First-principles data

formula; symmetry; case; theory; remark; formation energy E_f [eV]
Ga4NP2Sb; P3m1; neutral Ga vacancy (next to 3 P), 32-atom cell, from the pure elements; DFT (PBEsol); -; 0.44
ordered Hf0.25Zr0.75N; P-6m2, no. 187; point defect V(Zr)[0] (site 1 of 2), 32-atom cell, from the pure elements; DFT (PBEsol); -; 4.62
Cd6 S2 Se3 Te1; Pm, no. 6; point defect Cd(i)[0], 24-atom cell, from the pure elements; r2SCAN meta-GGA; -; 2.59
Mn1 Pt2 Sc1; P4/mmm, no. 123; point defect V(Sc)[0], 32-atom cell, from the pure elements; r2SCAN meta-GGA; -; 2.92
Ag1 Au15 In4; P4/mmm, no. 123; point defect Au(In)[0] (site 1 of 2), 40-atom cell, from the pure elements; r2SCAN meta-GGA; -; 0.40
Sn2Ge7C3; Cm; neutral Ge vacancy (site 1 of 7), 48-atom cell, from the pure elements; DFT (PBEsol); doubtful: it relaxed to a cell whose proportions differ from the given one's by over 8%; 1.58
Pd2Ge; I4/mmm; neutral Pd-on-Ge antisite, 24-atom cell, Pd-rich; DFT (PBEsol); -; 0.91
Cs1 Hg1 Na1 S2; C2/m, no. 12; point defect Na(i)[0], 30-atom cell, from the pure elements; r2SCAN+rVV10; -; 0.76